Computed values

At the r2SCAN meta-GGA level, the point defect $\mathrm{Ga_{Nb}}$ in hexagonal B2 Nb1 (P6/mmm) (remark: not checked against measurements; the ideal crystal is unstable in this method) shows a solution energy (against bulk Ga and bulk Nb) of 4.44 eV.
According to RPBE on r2SCAN geometries, the point defect $\mathrm{Al_{Si}}$ in orthorhombic Si2 Zr1 (Cmcm) (lowest-energy inequivalent site) (remark: not checked against measurements) has a solution energy (against bulk Al and bulk Si) of -0.07 eV.
According to r2SCAN meta-GGA, the point defect $\mathrm{Bi_{W}}$ in hexagonal C1 W1 (P$\bar{6}$m2) (chemical potentials bounded by the elemental phases or spontaneous vacancy formation, competing compounds not considered) (remark: not checked against measurements) has a solution energy (W-rich, Bi from bulk Bi) of 8.47 eV and a solution energy (C-rich, Bi from bulk Bi) of 8.00 eV.
According to PBEsol on r2SCAN geometries, the point defect $\mathrm{Zr_{Ti}}$ in cubic Ru1 Ti1 (Pm$\bar{3}$m) (chemical potentials bounded by the elemental phases or spontaneous vacancy formation, competing compounds not considered) (remark: not checked against measurements) has a solution energy (Ru-rich, Zr from bulk Zr) of -0.90 eV and a solution energy (Ti-rich, Zr from bulk Zr) of 0.60 eV.